{"formula": "CeIr2Sn2", "sg": "P4/nmm", "xc": "r2SCAN meta-GGA", "formation energy [eV per atom]": -0.6}
{"formula": "hexagonal Na3P", "sg": "P63/mmc", "xc": "HSE06+D3", "calculated band gap [eV]": 1.4}
{"formula": "tetragonal In11S16", "sg": "P-4m2", "xc": "r²SCAN+rVV10", "net magnetic moment [μB per atom]": 0.0}
{"formula": "Ba5SiI4", "sg": "I4/m", "case": "(001) surface", "xc": "r2SCAN meta-GGA", "surface energy [J/m²]": 0.2}
{"formula": "cubic Al3CuNb2", "sg": "P4332", "xc": "r2SCAN meta-GGA", "redness a* less yellowness b*": 5.4}
{"formula": "η-Ni3Ti", "sg": "P63/mmc", "xc": "r2SCAN meta-GGA", "ratio of the second-greatest to the greatest of the three principal plasma energies": 0.86, "share of sunlight that a flat surface absorbs [%]": 36, "transmittance of daylight through a film 10 nm thick [%]": 7, "plasmonic quality −ε1/ε2 at 633 nm": 0.00, "reflectance at 633 nm [%]": 65, "contrast of the reflectance between polarisations at 633 nm [points]": 1}
{"formula": "orthorhombic Ga2Fe2Sb2O9", "sg": "Pbam", "xc": "r²SCAN+U", "formation energy [eV per atom]": -1.8}
{"formula": "cubic TcTa", "sg": "Pm-3m", "xc": "anisotropic Eliashberg theory in r²SCAN", "superconducting temperature by anisotropic Eliashberg theory in r2SCAN [K]": 0.0}
{"formula": "NaSc2S3", "sg": "C2/m", "xc": "r2SCAN meta-GGA", "volume [Å³ per atom]": 19}
{"formula": "cubic InWTi2", "sg": "Fm-3m", "case": "(331) surface plane", "xc": "r2SCAN meta-GGA", "surface energy [J/m²]": 2.2}
{"formula": "tetragonal Fe2SmGe2", "sg": "I4/mmm", "xc": "r2SCAN meta-GGA", "mean linear thermal expansion at 300 K in the full quasi-harmonic approximation by r2SCAN [10⁻⁶/K]": 13.6, "share of the positive part of the expansion at 300 K that modes with a negative Grüneisen parameter cancel, by r2SCAN [%]": 0.00}
{"formula": "triclinic NbSe2Cl2", "sg": "P-1", "xc": "r²SCAN+rVV10", "density [g/cm³]": 4.49, "energy above competing phases [meV/atom]": -9, "cohesive energy [eV/atom]": 4.13}
{"formula": "rhombohedral PtMgO3", "sg": "R-3", "xc": "r2SCAN meta-GGA", "volume [Å³ per atom]": 11}
{"formula": "rhombohedral ordered In0.5Al0.5Sb", "sg": "R3m", "xc": "r2SCAN meta-GGA", "density [g/cm³]": 4.97, "energy above competing phases [meV/atom]": 17, "cohesive energy [eV/atom]": 3.01}
{"formula": "orthorhombic In2IrLa", "sg": "Cmcm", "xc": "DFT (PBEsol)", "formation energy [eV per atom]": -0.6}
{"formula": "VMo2Re", "sg": "Immm", "xc": "r2SCAN meta-GGA", "ratio of the second-greatest to the greatest of the three principal plasma energies": 0.98, "share of sunlight that a flat surface absorbs [%]": 36, "transmittance of daylight through a film 200 nm thick [%]": 0.00, "plasmonic quality −ε1/ε2 at 555 nm": 0.00, "reflectance at 555 nm [%]": 55, "contrast of the reflectance between polarisations at 555 nm [points]": 2}